Relaxed structures from a DFT study of these cases:
- the reaction MgCl2* + CH3CN(g) → MgCl2(CH3CN)* at a top Mg atom (originally bonded to 5 O) on bare MgO(100)
- the reaction MgCl2(CH3CN)* + 2 H* (on O) → Mg vacancy holding 2 H + MgCl2(CH3CN)(g) at a top Mg atom (originally bonded to 5 O) on bare MgO(100)
- the reaction Mg* + 2 HCl(g) + CH3CN(g) → Mg vacancy holding 2 H + MgCl2(CH3CN)(g) at a top Mg atom (originally bonded to 5 O) on bare MgO(100)
- the etch reaction MgO(s) + 2 HCl(g) + CH3CN(g) → MgCl2(CH3CN)(g) + H2O(g) of bulk MgO (Fm-3m)
- a top Mg atom (originally bonded to 5 O) carrying 2 Cl (the surface has 2 H on its O atoms) on bare MgO(100)
- a top Mg atom (originally bonded to 5 O) carrying 2 Cl and 1 CH3CN (the surface has 2 H on its O atoms) on bare MgO(100)

They can include metastable forms and reference structures, such as a clean host or a free molecule. Learned potentials proposed many of the starting structures, and made any amorphous part.

A slab (C2Cl2H5Mg48NO48), relaxed in r2SCAN+rVV10 with the first 32 atoms held:
106
Lattice="11.8655 0 0 0 11.8655 0 0 0 25" pbc="T T F"
O 1.464 1.476 6
O 4.431 1.476 6
O 7.397 1.476 6
O 10.364 1.476 6
Mg 2.948 2.96 6.04
Mg 5.915 2.96 6.04
Mg 8.881 2.96 6.04
Mg 11.847 2.96 6.04
O 1.464 4.442 6
O 4.431 4.442 6
O 7.397 4.442 6
O 10.364 4.442 6
Mg 2.948 5.926 6.04
Mg 5.915 5.926 6.04
Mg 8.881 5.926 6.04
Mg 11.847 5.926 6.04
O 1.464 7.408 6
O 4.431 7.408 6
O 7.397 7.408 6
O 10.364 7.408 6
Mg 2.948 8.892 6.04
Mg 5.915 8.892 6.04
Mg 8.881 8.892 6.04
Mg 11.847 8.892 6.04
O 1.464 10.375 6
O 4.431 10.375 6
O 7.397 10.375 6
O 10.364 10.375 6
Mg 2.948 11.859 6.04
Mg 5.915 11.859 6.04
Mg 8.881 11.859 6.04
Mg 11.847 11.859 6.04
Mg 1.465 1.474 8.125
Mg 4.421 1.462 8.133
Mg 7.408 1.462 8.132
Mg 10.363 1.474 8.125
O 2.96 2.974 8.143
O 8.869 2.974 8.143
O 11.847 2.956 8.116
Mg 1.468 4.428 8.13
Mg 4.416 4.428 8.086
Mg 7.412 4.428 8.087
Mg 10.361 4.428 8.13
O 2.968 5.919 8.137
O 8.861 5.919 8.137
O 11.847 5.931 8.111
Mg 1.455 7.418 8.11
Mg 4.421 7.426 8.114
Mg 7.408 7.426 8.114
Mg 10.374 7.417 8.11
O 2.945 8.886 8.112
O 5.914 8.881 8.118
O 8.884 8.887 8.112
O 11.847 8.892 8.111
Mg 1.463 10.379 8.114
Mg 4.438 10.391 8.124
Mg 7.391 10.391 8.124
Mg 10.366 10.38 8.114
O 2.94 11.854 8.111
O 5.914 11.859 8.116
O 8.888 11.853 8.111
O 11.847 11.852 8.109
O 5.914 2.997 8.155
O 5.914 5.906 8.153
O 1.435 1.444 10.222
O 10.394 1.444 10.222
O 4.408 1.477 10.181
O 7.42 1.477 10.18
Mg 5.914 2.8 10.202
Mg 11.847 2.956 10.207
O 1.468 4.455 10.204
O 10.361 4.455 10.204
Mg 11.847 5.919 10.196
Mg 2.866 5.988 10.203
Mg 8.962 5.987 10.203
Mg 5.914 6.08 10.19
O 1.452 7.423 10.227
O 4.415 7.422 10.239
O 7.413 7.422 10.239
O 10.377 7.423 10.227
Mg 2.941 8.915 10.196
Mg 5.914 8.939 10.2
Mg 8.887 8.915 10.196
Mg 11.847 8.901 10.198
O 1.463 10.369 10.229
O 4.417 10.361 10.216
O 7.411 10.361 10.216
O 10.366 10.369 10.229
Mg 2.95 11.844 10.201
Mg 8.878 11.844 10.201
Mg 11.847 11.847 10.2
O 4.513 4.527 10.341
O 7.317 4.527 10.341
Mg 2.845 2.857 10.377
Mg 8.983 2.856 10.378
Mg 5.914 11.832 10.354
H 4.304 4.314 11.299
H 7.525 4.311 11.3
N 5.917 0.252 12.52
Cl 3.418 3.402 12.76
Cl 8.403 3.391 12.759
C 5.918 0.865 13.494
H 5.073 2.351 14.641
C 5.916 1.658 14.693
H 6.845 2.229 14.731
H 5.825 1.019 15.571

A slab (C2Cl2H5Mg48NO48), relaxed in r2SCAN+rVV10 with the first 32 atoms held:
106
Lattice="11.8655 0 0 0 11.8655 0 0 0 25" pbc="T T F"
O 1.464 1.476 6
O 4.431 1.476 6
O 7.397 1.476 6
O 10.364 1.476 6
Mg 2.948 2.96 6.04
Mg 5.915 2.96 6.04
Mg 8.881 2.96 6.04
Mg 11.847 2.96 6.04
O 1.464 4.442 6
O 4.431 4.442 6
O 7.397 4.442 6
O 10.364 4.442 6
Mg 2.948 5.926 6.04
Mg 5.915 5.926 6.04
Mg 8.881 5.926 6.04
Mg 11.847 5.926 6.04
O 1.464 7.408 6
O 4.431 7.408 6
O 7.397 7.408 6
O 10.364 7.408 6
Mg 2.948 8.892 6.04
Mg 5.915 8.892 6.04
Mg 8.881 8.892 6.04
Mg 11.847 8.892 6.04
O 1.464 10.375 6
O 4.431 10.375 6
O 7.397 10.375 6
O 10.364 10.375 6
Mg 2.948 11.859 6.04
Mg 5.915 11.859 6.04
Mg 8.881 11.859 6.04
Mg 11.847 11.859 6.04
Mg 1.465 1.474 8.124
Mg 4.42 1.462 8.133
Mg 7.408 1.462 8.132
Mg 10.364 1.474 8.124
O 2.96 2.974 8.143
O 8.869 2.974 8.143
O 11.847 2.956 8.115
Mg 1.467 4.428 8.129
Mg 4.416 4.428 8.087
Mg 7.413 4.428 8.086
Mg 10.361 4.428 8.129
O 2.969 5.919 8.138
O 8.86 5.919 8.137
O 11.847 5.932 8.11
Mg 1.455 7.417 8.11
Mg 4.421 7.425 8.115
Mg 7.408 7.425 8.115
Mg 10.374 7.418 8.11
O 2.945 8.887 8.112
O 5.914 8.88 8.119
O 8.884 8.887 8.112
O 11.847 8.892 8.111
Mg 1.463 10.379 8.114
Mg 4.438 10.391 8.124
Mg 7.391 10.391 8.124
Mg 10.366 10.38 8.113
O 2.941 11.853 8.111
O 5.914 11.859 8.116
O 8.888 11.853 8.111
O 11.847 11.851 8.108
O 5.914 2.997 8.154
O 5.914 5.905 8.155
O 1.434 1.443 10.22
O 10.394 1.443 10.221
O 4.408 1.478 10.182
O 7.421 1.478 10.18
Mg 5.915 2.8 10.198
Mg 11.847 2.957 10.207
O 1.466 4.456 10.2
O 10.362 4.456 10.201
Mg 11.847 5.919 10.195
Mg 2.866 5.986 10.204
Mg 8.963 5.987 10.203
Mg 5.914 6.079 10.194
O 1.452 7.423 10.227
O 4.415 7.422 10.24
O 7.414 7.421 10.241
O 10.377 7.423 10.227
Mg 2.941 8.915 10.197
Mg 5.914 8.939 10.201
Mg 8.888 8.915 10.197
Mg 11.847 8.901 10.198
O 1.463 10.369 10.229
O 4.418 10.361 10.218
O 7.411 10.361 10.218
O 10.366 10.369 10.229
Mg 2.95 11.845 10.201
Mg 8.879 11.845 10.201
Mg 11.847 11.848 10.2
O 4.514 4.525 10.348
O 7.317 4.524 10.344
Mg 2.842 2.856 10.375
Mg 8.985 2.857 10.375
Mg 5.914 11.833 10.355
H 4.297 4.309 11.305
H 7.53 4.312 11.3
N 5.918 0.272 12.523
Cl 3.386 3.401 12.755
Cl 8.433 3.394 12.758
C 5.918 0.894 13.492
H 5.094 2.405 14.625
C 5.919 1.691 14.689
H 6.863 2.237 14.741
H 5.797 1.056 15.566

A slab (C2Cl2H5Mg48NO48), relaxed in r2SCAN+rVV10 with the first 32 atoms held:
106
Lattice="11.8655 0 0 0 11.8655 0 0 0 25" pbc="T T F"
O 1.464 1.476 6
O 4.431 1.476 6
O 7.397 1.476 6
O 10.364 1.476 6
Mg 2.948 2.96 6.04
Mg 5.915 2.96 6.04
Mg 8.881 2.96 6.04
Mg 11.847 2.96 6.04
O 1.464 4.442 6
O 4.431 4.442 6
O 7.397 4.442 6
O 10.364 4.442 6
Mg 2.948 5.926 6.04
Mg 5.915 5.926 6.04
Mg 8.881 5.926 6.04
Mg 11.847 5.926 6.04
O 1.464 7.408 6
O 4.431 7.408 6
O 7.397 7.408 6
O 10.364 7.408 6
Mg 2.948 8.892 6.04
Mg 5.915 8.892 6.04
Mg 8.881 8.892 6.04
Mg 11.847 8.892 6.04
O 1.464 10.375 6
O 4.431 10.375 6
O 7.397 10.375 6
O 10.364 10.375 6
Mg 2.948 11.859 6.04
Mg 5.915 11.859 6.04
Mg 8.881 11.859 6.04
Mg 11.847 11.859 6.04
Mg 4.415 4.436 8.029
Mg 1.483 1.477 8.136
Mg 10.355 1.471 8.129
O 5.899 3.003 8.086
O 11.846 2.958 8.131
Mg 1.476 4.418 8.138
Mg 7.375 4.408 8.109
Mg 10.36 4.431 8.139
O 2.956 5.921 8.121
O 5.929 5.929 8.124
O 8.877 5.918 8.137
O 11.852 5.921 8.126
Mg 1.459 7.411 8.107
Mg 4.427 7.415 8.101
Mg 7.413 7.417 8.102
Mg 10.379 7.414 8.107
O 2.944 8.879 8.111
O 5.915 8.877 8.11
O 8.893 8.886 8.108
O 11.851 8.891 8.115
Mg 1.465 10.38 8.115
Mg 4.426 10.378 8.107
Mg 7.405 10.382 8.106
Mg 10.367 10.383 8.117
O 5.916 11.843 8.128
O 2.948 11.851 8.126
O 8.879 11.862 8.129
O 11.848 11.856 8.121
Mg 4.464 1.505 8.185
Mg 7.343 1.507 8.199
O 2.959 2.962 8.153
O 8.86 2.968 8.178
H 5.17 3.79 9.81
O 1.455 1.455 10.247
O 10.375 1.458 10.247
Mg 11.86 2.948 10.216
O 4.543 4.458 10.158
Mg 0.001 5.918 10.207
Mg 2.902 5.958 10.181
Mg 5.93 6.045 10.163
Mg 8.975 6.002 10.195
O 1.466 7.409 10.23
O 4.421 7.374 10.236
O 7.414 7.432 10.229
O 10.39 7.426 10.235
Mg 2.944 8.887 10.188
Mg 5.922 8.89 10.182
Mg 8.89 8.908 10.186
Mg 11.854 8.899 10.197
O 4.42 10.307 10.207
O 7.415 10.33 10.204
O 1.465 10.361 10.239
O 10.369 10.369 10.239
Mg 5.916 11.718 10.221
Mg 2.948 11.824 10.208
Mg 8.878 11.833 10.213
Mg 11.85 11.854 10.205
O 4.44 1.381 10.257
O 7.388 1.415 10.301
Mg 8.918 2.879 10.3
O 1.507 4.448 10.252
O 10.377 4.445 10.255
O 7.461 4.623 10.317
Mg 2.934 2.881 10.406
H 7.361 4.314 11.245
Mg 5.847 2.203 11.435
N 5.873 0.079 12.515
Cl 3.884 2.977 12.809
Cl 7.587 3.184 12.885
C 5.754 0.409 13.614
C 5.617 0.867 14.97
H 6.179 1.799 15.062
H 4.565 1.069 15.172
H 6.008 0.122 15.663

A slab (C2Cl2H5Mg48NO48), relaxed in r2SCAN+rVV10 with the first 32 atoms held:
106
Lattice="11.8655 0 0 0 11.8655 0 0 0 25" pbc="T T F"
O 1.464 1.476 6
O 4.431 1.476 6
O 7.397 1.476 6
O 10.364 1.476 6
Mg 2.948 2.96 6.04
Mg 5.915 2.96 6.04
Mg 8.881 2.96 6.04
Mg 11.847 2.96 6.04
O 1.464 4.442 6
O 4.431 4.442 6
O 7.397 4.442 6
O 10.364 4.442 6
Mg 2.948 5.926 6.04
Mg 5.915 5.926 6.04
Mg 8.881 5.926 6.04
Mg 11.847 5.926 6.04
O 1.464 7.408 6
O 4.431 7.408 6
O 7.397 7.408 6
O 10.364 7.408 6
Mg 2.948 8.892 6.04
Mg 5.915 8.892 6.04
Mg 8.881 8.892 6.04
Mg 11.847 8.892 6.04
O 1.464 10.375 6
O 4.431 10.375 6
O 7.397 10.375 6
O 10.364 10.375 6
Mg 2.948 11.859 6.04
Mg 5.915 11.859 6.04
Mg 8.881 11.859 6.04
Mg 11.847 11.859 6.04
Mg 4.414 4.436 8.029
Mg 1.483 1.477 8.136
Mg 10.355 1.471 8.131
O 5.899 3.003 8.085
O 11.846 2.959 8.132
Mg 1.476 4.418 8.138
Mg 7.375 4.408 8.108
Mg 10.36 4.43 8.14
O 2.956 5.921 8.121
O 5.928 5.928 8.124
O 8.877 5.918 8.137
O 11.852 5.921 8.127
Mg 1.459 7.411 8.107
Mg 4.427 7.415 8.102
Mg 7.413 7.417 8.102
Mg 10.379 7.414 8.107
O 2.944 8.879 8.111
O 5.914 8.878 8.11
O 8.894 8.886 8.108
O 11.851 8.891 8.115
Mg 1.466 10.38 8.115
Mg 4.426 10.378 8.107
Mg 7.405 10.383 8.106
Mg 10.367 10.383 8.117
O 5.916 11.842 8.127
O 2.947 11.851 8.125
O 8.88 11.862 8.13
O 11.847 11.855 8.121
Mg 4.464 1.504 8.184
Mg 7.343 1.508 8.2
O 2.959 2.962 8.153
O 8.861 2.968 8.178
H 5.175 3.791 9.803
O 1.455 1.454 10.245
O 10.375 1.459 10.249
Mg 11.862 2.949 10.219
O 4.545 4.452 10.16
Mg 0.001 5.918 10.207
Mg 2.902 5.957 10.183
Mg 5.931 6.044 10.163
Mg 8.975 6.002 10.194
O 1.466 7.409 10.231
O 4.421 7.372 10.238
O 7.414 7.433 10.229
O 10.39 7.426 10.235
Mg 2.943 8.887 10.188
Mg 5.922 8.889 10.182
Mg 8.89 8.908 10.186
Mg 11.854 8.899 10.196
O 4.42 10.307 10.208
O 7.415 10.33 10.205
O 1.465 10.36 10.239
O 10.369 10.37 10.24
Mg 5.916 11.718 10.223
Mg 2.948 11.824 10.208
Mg 8.878 11.834 10.214
Mg 11.85 11.854 10.205
O 4.44 1.381 10.256
O 7.388 1.415 10.302
Mg 8.918 2.878 10.304
O 1.508 4.449 10.252
O 10.376 4.445 10.258
O 7.46 4.624 10.314
Mg 2.935 2.882 10.402
H 7.362 4.316 11.243
Mg 5.843 2.204 11.434
N 5.877 0.08 12.516
Cl 3.871 2.966 12.81
Cl 7.587 3.19 12.88
C 5.764 0.411 13.616
C 5.635 0.864 14.973
H 6.263 1.75 15.088
H 4.598 1.142 15.157
H 5.955 0.083 15.664
